Calculated properties

* interstitial O near the interface of SiO₂ on Si₀.₅Ge₀.₅(001) strained to Si, 3.7 Å inward from interface 2 in amorphous SiO₂, bonded to 1 O + 1 Si at q = 0 and to 2 Si at q = -2: TASK (remark: one site in one model; one charge is only metastable; its depth differs with its charge; the same calculation in HSE06 missed its lab check) transition level above valence band of Si0.5Ge0.5 (0/-1) -1.15 eV